First-principles data

DFT-r2SCAN run on rhombohedral ordered CdSn0.5Ge0.5O3 [No. 146], neutral tin vacancy defect, calculated in a cell of 40 atoms finished: mean radial shift ⟨Δr⟩ of the defect's first neighbours (negative if inward) = 0.129 Å, maximum atomic displacement in the host lattice = 0.863 Å
rev-vdW-DF2 run on SnHfS2Se2, isolated sheet (remark: doubtful) finished: workfunction = 6.44 eV
DFT-PBEsol run on orthorhombic NiCo2Si6 [No. 71], (100) slab, 7.5 Å thick film finished: average nearest-neighbour interatomic distance = 2.299 Å, slab thickness d between the centres of the outermost atoms = 5.794 Å, smallest interatomic separation = 2.272 Å
DFT-PBEsol run on tetragonal ordered SrZr0.5Ti0.5O3 [No. 87], (100) slab, 8.4 Å thick film finished: computed Eg = 2.97 eV
SevenNet-0 (machine-learned potential) run on monoclinic ordered CdInAl0.5Ga0.5O4 [No. 12] finished: cell volume per atom = 12.9 Å³ per atom
r²SCAN+D3(BJ) run on monoclinic Ga3InAl2N6 [No. 12] finished: hole conductivity effective mass (directional harmonic mean) = 0.546 m₀, shear modulus (VRH average) = 151.3 GPa, E_Hill = 376.4 GPa, largest normal-mode wavenumber at the simulation cell's Brillouin-zone center = 721.9 cm⁻¹, enthalpy of mixing ΔH_mix from the R-3m end members InGaN2 and AlGaN2 = 58.78 meV/atom, Hill-averaged Poisson ratio = 0.243
DFT (LDA) run on trigonal GeSi3C3Sn [No. 156], (11-20) slab, 5.0 Å thick film finished: workfunction = 4.78 eV
MACE-MPA-0 (machine-learned potential) run on monoclinic ordered Mg0.5Cd0.5SnSi2O6 [No. 5] finished: S-wave velocity of the polycrystalline material = 3.108 km/s, Debye temperature from elastic constants = 443.1 K
DFT (LDA) run on CuPt-ordered InGaSb2 [R3m] finished: electronic DOS in a window of about ±0.4 eV centered on the Fermi energy = 0.050 states/eV per atom
RPBE run on trigonal ZrHf2CN2 [No. 156], neutral antisite hafnium on the zirconium sublattice, calculated in a cell of 24 atoms finished: electronic DOS in a window of about ±0.4 eV centered on the Fermi energy = 0.279 states/eV per atom
DFT-r2SCAN run on CaHg [Cmmm], neutral Ca vacancy, under +1% of biaxial strain in the (110) plane, 32-atom cell (remark: doubtful) finished: electronic DOS in a window of about ±0.4 eV centered on the Fermi energy = 0.595 states/eV per atom
SCAN run on HfSSe, neutral selenium vacancy defect in a sheet, 36-atom cell, μi = μi(pure element) (remark: doubtful: it includes the strain energy of another functional's geometry) finished: formation energy E_f = 3.43 eV
PBE+rVV10L run on tetragonal Fe2PBr [No. 99], isolated sheet, 3-layer finished: net magnetic moment μ = 1.15 μB per atom
DFT-PBEsol run on trigonal Al2Ti4CN [No. 164] finished: electronic DOS in a window of about ±0.4 eV centered on the Fermi energy = 0.426 states/eV per atom
DFT (LDA) run on Al [Fm-3m], (001) surface, 16.1 Å film finished: computed Eg = 0.00 eV [experimental value: bulk Al (Fm-3m): band gap 0 eV (a metal, no gap)]
DFT-PBEsol run on orthorhombic ordered Ta0.375Nb0.625 [No. 47] finished: cell volume per atom = 17.6 Å³ per atom